Relaxed structures from a DFT study of a recoiling B atom in BN (F-43m); bonded to 4 N, 184-atom cell at 0 K, 68° from pointing at a bonded neighbour, on a line that passes 0.2 Å from the N atom 4.7 Å ahead

They can include metastable forms, forms that only their symmetry keeps from distorting, and reference structures, such as a clean host or a free molecule. Many lattices were held, and may come from another functional. Learned potentials proposed many of the starting structures, and made any amorphous part.

A supercell after a recoil (92 B and 92 N atoms), relaxed in r2SCAN:
184
Lattice="-9.0221 3.6089 5.4133 1.8044 1.8044 10.8266 0 10.8266 3.6089" pbc="T T T"
B -0.089 1.729 1.719
N -0.982 0.829 2.621
N -2.79 2.641 2.615
N -0.988 4.441 2.618
B -1.893 1.738 3.518
B -3.7 3.531 3.524
B -0.096 3.537 3.522
B -1.898 5.35 3.509
B -0.083 7.155 3.519
N -4.599 2.631 4.428
N -0.987 2.635 4.423
N -2.793 4.435 4.424
N -4.596 6.235 4.423
N -0.982 6.243 4.424
N -2.783 8.047 4.422
N -0.976 9.854 4.432
B -0.095 1.719 5.336
B -5.506 3.523 5.32
B -1.891 3.529 5.322
B -7.308 5.327 5.321
B -3.697 5.33 5.304
B -0.086 5.341 5.323
B -5.501 7.136 5.303
B -1.876 7.151 5.305
B -3.68 8.955 5.305
B -0.071 8.955 5.323
B -1.876 10.76 5.325
N -2.792 2.632 6.225
N 0.819 2.631 6.23
N -8.202 4.437 6.234
N -4.596 4.438 6.234
N -0.986 4.431 6.225
N -6.393 6.236 6.236
N -2.786 6.235 6.213
N -4.596 8.045 6.212
N -0.982 8.046 6.232
N -2.784 9.848 6.231
N -4.595 11.66 6.22
B -3.683 7.148 7.007
B -7.309 3.526 7.126
B -3.693 3.508 7.122
B -0.081 3.524 7.134
B -5.54 5.29 7.088
B -1.874 5.324 7.119
B -7.321 7.14 7.123
B -0.049 7.144 7.12
B -5.506 8.959 7.117
B -1.831 8.999 7.1
B -0.085 10.749 7.138
B -7.309 10.755 7.127
B -3.687 10.784 7.117
B -5.5 12.556 7.133
N -0.979 2.63 8.036
N -6.393 4.438 8.035
N -2.785 4.418 8.028
N 0.83 4.425 8.032
N -8.207 6.239 8.034
N -0.959 6.208 8.002
N -6.413 8.045 8.029
N -2.811 8.02 8.039
N 0.851 8.038 8.007
N -0.986 9.844 8.032
N -8.202 9.852 8.034
N -4.622 9.871 8.001
N -6.407 11.658 8.031
N -2.791 11.682 8.007
N -4.555 6.275 8.071
B -5.501 3.507 8.934
B -1.872 3.51 8.941
B -3.682 5.212 8.942
B -7.324 5.327 8.936
B -0.047 5.324 8.939
B -5.618 7.147 8.942
B -1.658 7.149 8.943
B -7.319 8.96 8.938
B -3.678 9.172 8.94
B -5.507 10.782 8.935
B -7.305 12.561 8.936
B -3.697 12.556 8.93
B -3.615 7.213 9.007
B -0.086 8.924 8.964
B -1.906 10.746 8.963
N 0.825 2.637 9.846
N -8.206 4.431 9.839
N -4.596 4.417 9.839
N -0.982 4.437 9.84
N -6.415 6.233 9.84
N -2.81 6.244 9.811
N 0.851 6.213 9.834
N -8.207 8.047 9.837
N -4.586 8.017 9.813
N -0.882 7.97 9.761
N -6.391 9.846 9.835
N 0.822 9.842 9.838
N -2.859 9.949 9.761
N -8.193 11.655 9.845
N -4.615 11.678 9.832
N -0.987 11.655 9.839
N -6.404 13.464 9.84
B -3.682 3.511 10.747
B -0.071 3.529 10.75
B -0.087 7.173 10.717
B -3.659 10.742 10.716
B -7.295 10.759 10.742
B -1.884 12.537 10.74
B -5.497 12.554 10.732
B -5.509 5.32 10.754
B -1.833 5.311 10.789
B -7.32 7.145 10.751
B -5.519 8.994 10.787
B -0.118 10.712 10.776
B -3.683 7.149 10.965
N -6.401 4.427 11.64
N -2.787 4.439 11.638
N 0.821 4.437 11.647
N -0.988 6.243 11.634
N -6.393 8.042 11.638
N 0.824 8.046 11.636
N -8.194 9.845 11.634
N -4.588 9.84 11.633
N -6.387 11.65 11.635
N -2.783 11.653 11.637
N 0.842 11.672 11.647
N -8.197 13.459 11.643
N -4.592 13.453 11.64
N -4.623 6.207 11.664
N -2.861 7.97 11.738
N -0.912 9.918 11.711
B -1.879 3.537 12.548
B -0.086 5.349 12.542
B -1.908 7.172 12.534
B 1.708 7.154 12.535
B -7.296 8.947 12.55
B -3.659 8.924 12.534
B -0.117 8.984 12.506
B -5.482 10.743 12.54
B -1.846 10.713 12.506
B -7.291 12.544 12.539
B -3.676 12.535 12.536
B -7.304 5.332 12.557
B -3.69 5.324 12.574
B -5.505 7.141 12.576
B -0.074 12.546 12.551
N -0.987 8.047 13.446
N -6.388 9.84 13.442
N -2.783 9.843 13.446
N -4.585 11.645 13.442
N -6.394 13.451 13.443
N -2.782 13.453 13.449
N -4.597 4.425 13.451
N -6.397 6.238 13.454
N -2.793 6.215 13.47
N -4.614 8.038 13.471
N 0.844 9.855 13.467
N -0.974 11.674 13.469
B -3.697 7.134 14.347
B -1.884 8.947 14.326
B -7.291 10.742 14.342
B -3.677 10.738 14.334
B -0.072 10.757 14.338
B -5.493 12.543 14.344
B -1.87 12.55 14.348
B -5.499 5.333 14.355
B -7.295 7.135 14.358
B -5.496 8.936 14.351
B 1.723 12.556 14.35
B -7.313 14.344 14.359
N -6.391 11.647 15.245
N -4.589 13.452 15.249
N -4.597 6.234 15.259
N -6.393 8.036 15.261
N -4.591 9.843 15.25
N -2.783 11.652 15.251
N -0.98 13.464 15.26
B -5.498 10.748 16.145
B -3.688 12.552 16.147
B -7.296 8.941 16.15
B -7.312 12.553 16.151
B -5.501 14.351 16.156
N -4.595 11.65 17.05
N -6.396 9.846 17.055
N -6.397 13.456 17.054
B -7.306 14.363 17.96
N -6.394 15.266 18.866
